{"formula": "PrBr3", "sg": "P63/m", "xc": "r2SCAN+rVV10", "electrons per atom (filled shells, Pr 5d)": 1.7, "electrons per atom (filled shells, Br 4p)": 5.4, "band centre from the valence band top (filled shells, Br 4p) [eV]": -1.59}
{"formula": "Y2Mo4Cu3C3", "sg": "C2/c", "xc": "r2SCAN", "electrons per atom (filled shells, C 2p)": 3.1, "band centre from the Fermi level (filled shells, C 2p) [eV]": -4.63}
{"formula": "Mg2CuZn", "sg": "Cmcm", "xc": "r2SCAN", "electrons per atom (filled shells, Cu 3d)": 9.8, "band centre from the Fermi level (filled shells, Cu 3d) [eV]": -3.43, "electrons per atom (filled shells, Zn 3d)": 10, "band centre from the Fermi level (filled shells, Zn 3d) [eV]": -7.71}
{"formula": "K3PbNp3S8", "sg": "R-3m", "xc": "r2SCAN+rVV10", "electrons per atom (filled shells, K 3p)": 6.0, "band centre from the Fermi level (filled shells, K 3p) [eV]": -14.24, "electrons per atom (filled shells, Pb 6s)": 1.9, "band centre from the Fermi level (filled shells, Pb 6s) [eV]": -6.78, "electrons per atom (filled shells, Pb 6p)": 1.6, "electrons per atom (filled shells, Np 6d)": 2.2}
{"formula": "La2MgIn5", "sg": "I4/mmm", "xc": "r2SCAN", "electrons per atom (filled shells, La 5d)": 2.6, "band centre from the Fermi level (filled shells, La 5d) [eV]": -1.88, "electrons per atom (filled shells, La 4f)": 0.1, "band centre from the Fermi level (filled shells, La 4f) [eV]": -1.28, "electrons per atom (filled shells, In 5s)": 1.2, "band centre from the Fermi level (filled shells, In 5s) [eV]": -5.20}
{"formula": "AcPd4H6", "sg": "P1", "xc": "r2SCAN", "electrons per atom (filled shells, Ac 6d)": 1.9, "band centre from the Fermi level (filled shells, Ac 6d) [eV]": -3.56, "electrons per atom (filled shells, Ac 5f)": 0.4, "band centre from the Fermi level (filled shells, Ac 5f) [eV]": -3.74, "electrons per atom (filled shells, Pd 4d)": 9.3, "band centre from the Fermi level (filled shells, Pd 4d) [eV]": -3.10}
{"formula": "Y2MnAl3", "sg": "R-3m", "xc": "r2SCAN", "electrons per atom (filled shells, Y 4d)": 2.2, "band centre from the Fermi level (filled shells, Y 4d) [eV]": -1.88, "electrons per atom (filled shells, Mn 3d)": 5.5, "band centre from the Fermi level (filled shells, Mn 3d) [eV]": -2.91, "electrons per atom (filled shells, Al 3p)": 2.4, "band centre from the Fermi level (filled shells, Al 3p) [eV]": -2.78}
{"formula": "KLiRhF5", "sg": "C2/c", "xc": "r2SCAN", "electrons per atom (filled shells, K 3p)": 6.0, "band centre from the valence band top (filled shells, K 3p) [eV]": -11.61, "electrons per atom (filled shells, Rh 4d)": 7.0, "band centre from the valence band top (filled shells, Rh 4d) [eV]": -2.01, "electrons per atom (filled shells, F 2p)": 5.7, "band centre from the valence band top (filled shells, F 2p) [eV]": -4.26}
{"formula": "Ba2N2Se", "sg": "C2/c", "xc": "r2SCAN+rVV10", "electrons per atom (filled shells, Ba 5p)": 6.0, "band centre from the valence band top (filled shells, Ba 5p) [eV]": -13.36, "electrons per atom (filled shells, N 2p)": 3.6, "band centre from the valence band top (filled shells, N 2p) [eV]": -5.29, "electrons per atom (filled shells, Se 4p)": 5.3, "band centre from the valence band top (filled shells, Se 4p) [eV]": -2.24}
{"formula": "TlNpSn2I8", "sg": "P2/m", "xc": "r2SCAN+U", "electrons per atom (filled shells, Sn 5s)": 2.0, "band centre from the valence band top (filled shells, Sn 5s) [eV]": -5.71, "electrons per atom (filled shells, Sn 5p)": 1.6, "electrons per atom (filled shells, I 5p)": 5.3, "band centre from the valence band top (filled shells, I 5p) [eV]": -1.98}
{"formula": "CdTh(AsO4)2", "sg": "I-4m2", "xc": "r2SCAN", "electrons per atom (filled shells, Cd 4d)": 10, "band centre from the valence band top (filled shells, Cd 4d) [eV]": -5.65, "electrons per atom (filled shells, Th 6d)": 1.3, "band centre from the valence band top (filled shells, Th 6d) [eV]": -2.99, "electrons per atom (filled shells, Th 5f)": 0.6, "band centre from the valence band top (filled shells, Th 5f) [eV]": -1.85}
{"formula": "CaCu2GaAl", "sg": "Imm2", "xc": "r2SCAN", "electrons per atom (filled shells, Al 3p)": 2.5, "band centre from the Fermi level (filled shells, Al 3p) [eV]": -3.12}
{"formula": "Ba2EuCu3O7", "sg": "Pmmm", "xc": "r2SCAN", "electrons per atom (filled shells, Cu 3d)": 9.2, "band centre from the Fermi level (filled shells, Cu 3d) [eV]": -2.75, "electrons per atom (filled shells, O 2p)": 5.1, "band centre from the Fermi level (filled shells, O 2p) [eV]": -2.62}
{"formula": "V3Sb(PO4)6", "sg": "P1", "xc": "r2SCAN", "electrons per atom (filled shells, P 3p)": 1.0, "band centre from the valence band top (filled shells, P 3p) [eV]": -6.74, "electrons per atom (filled shells, O 2p)": 4.9, "band centre from the valence band top (filled shells, O 2p) [eV]": -4.48}
{"formula": "V4Sn2CN", "sg": "P-3m1", "xc": "r2SCAN", "electrons per atom (filled shells, C 2p)": 3.3, "band centre from the Fermi level (filled shells, C 2p) [eV]": -4.42, "electrons per atom (filled shells, N 2p)": 4.2, "band centre from the Fermi level (filled shells, N 2p) [eV]": -5.91}
{"formula": "Sr3AsCl3", "sg": "Pm-3m", "xc": "r2SCAN+rVV10", "electrons per atom (filled shells, As 4s)": 1.7, "band centre from the valence band top (filled shells, As 4s) [eV]": -9.02, "electrons per atom (filled shells, As 4p)": 5.1, "band centre from the valence band top (filled shells, As 4p) [eV]": -0.93, "electrons per atom (filled shells, Cl 3p)": 5.8, "band centre from the valence band top (filled shells, Cl 3p) [eV]": -4.39}
{"formula": "Sc3Co8In", "sg": "P3m1", "xc": "r2SCAN", "electrons per atom (filled shells, Sc 3d)": 2.0, "band centre from the Fermi level (filled shells, Sc 3d) [eV]": -2.25, "electrons per atom (filled shells, Co 3d)": 7.8, "band centre from the Fermi level (filled shells, Co 3d) [eV]": -2.67, "electrons per atom (filled shells, In 5s)": 1.3, "band centre from the Fermi level (filled shells, In 5s) [eV]": -6.75}
{"formula": "SrSn8", "sg": "I4/mmm", "xc": "r2SCAN", "electrons per atom (filled shells, Sn 5s)": 1.7, "band centre from the Fermi level (filled shells, Sn 5s) [eV]": -6.63, "electrons per atom (filled shells, Sn 5p)": 2.4, "band centre from the Fermi level (filled shells, Sn 5p) [eV]": -3.04}
{"formula": "Fr3KPo2", "sg": "P-4m2", "xc": "r2SCAN+rVV10", "electrons per atom (filled shells, K 3p)": 6.0, "band centre from the valence band top (filled shells, K 3p) [eV]": -14.50, "electrons per atom (filled shells, Po 6p)": 5.3, "band centre from the valence band top (filled shells, Po 6p) [eV]": -0.47}
{"formula": "BaMnRhAs2", "sg": "I-4m2", "xc": "r2SCAN", "electrons per atom (filled shells, As 4s)": 1.7, "band centre from the Fermi level (filled shells, As 4s) [eV]": -11.43, "electrons per atom (filled shells, As 4p)": 4.1, "band centre from the Fermi level (filled shells, As 4p) [eV]": -3.50}
{"formula": "Ag10Si3S11", "sg": "P-1", "xc": "r2SCAN", "electrons per atom (filled shells, Ag 4d)": 9.8, "band centre from the valence band top (filled shells, Ag 4d) [eV]": -3.44, "electrons per atom (filled shells, Si 3p)": 2.2, "electrons per atom (filled shells, S 3p)": 4.8, "band centre from the valence band top (filled shells, S 3p) [eV]": -3.38}
{"formula": "TiCuZnGa", "sg": "Pmmm", "xc": "r2SCAN", "electrons per atom (filled shells, Ga 4s)": 1.4, "band centre from the Fermi level (filled shells, Ga 4s) [eV]": -6.61, "electrons per atom (filled shells, Ga 4p)": 2.8, "band centre from the Fermi level (filled shells, Ga 4p) [eV]": -3.16}
{"formula": "C4H8Cl2CuN2O4", "sg": "C2/c", "xc": "r2SCAN+rVV10", "electrons per atom (filled shells, N 2p)": 2.2, "band centre from the valence band top (filled shells, N 2p) [eV]": -7.33, "electrons per atom (filled shells, H 1s)": 0.5, "band centre from the valence band top (filled shells, H 1s) [eV]": -7.21, "electrons per atom (filled shells, Cu 3d)": 9.3, "band centre from the valence band top (filled shells, Cu 3d) [eV]": -1.93}
{"formula": "ScZrIrZn", "sg": "F-43m", "xc": "r2SCAN", "electrons per atom (filled shells, Sc 3d)": 1.9, "band centre from the Fermi level (filled shells, Sc 3d) [eV]": -2.49, "electrons per atom (filled shells, Zr 4d)": 3.3, "band centre from the Fermi level (filled shells, Zr 4d) [eV]": -2.47, "electrons per atom (filled shells, Ir 5d)": 8.0, "band centre from the Fermi level (filled shells, Ir 5d) [eV]": -3.18}